First-principles data

According to LDA, ordered Sn<sub>0.25</sub>Ge<sub>0.1875</sub>Si<sub>0.5625</sub> [No. 6] has a theoretical gap between the highest occupied and lowest unoccupied levels of 0.000 eV.
At the HISS level, CdSn<sub>3</sub>Te<sub>4</sub> [No. 123] shows a density of states within about 0.2 eV of the Fermi energy of 0.081 states/eV per atom.
According to r2SCAN+rVV10, the neutral platinum vacancy (V<sub>Pt</sub>) (site 3 of 5) in MoCrPt<sub>14</sub> [No. 123] (32-atom cell) (remark: doubtful) has a net spin magnetic moment per cell of 4.919 μ_B.
According to r2SCAN+SOC, the (001) surface of Mg<sub>5</sub>Rh<sub>6</sub>Cu [No. 71] (19.4 Å film) has an electron work function of 4.26 eV.
According to HSE06, the (001) surface of In<sub>2</sub>Cu<sub>2</sub>Sn [No. 15] (8.6 Å film) has an electron work function of 3.97 eV.
At the r2SCAN level, phosphorus replacing sulfur (P<sub>S</sub>) (site 3 of 4) in Mg<sub>3</sub>Zn<sub>3</sub>S<sub>4</sub>Se<sub>2</sub> [No. 156] (25% P) shows a lattice constant a of 3.949 Å, a c-axis lattice parameter of 19.83 Å, a mean distance between the dopant and its 4 nearest neighbours of 2.416 Å and a lattice volume change on a per-atom basis of 0.412 %.
At the LDA level, tungsten replacing tantalum (W<sub>Ta</sub>) in TaNbCAs [No. 186] (1 in 8) shows a density of states within about 0.4 eV of the Fermi energy of 0.361 states/eV per atom.
According to HSE06, Rb<sub>2</sub>BaCd<sub>2</sub>SeS<sub>3</sub> [No. 8] has a heat of formation of -1.26 eV atom⁻¹.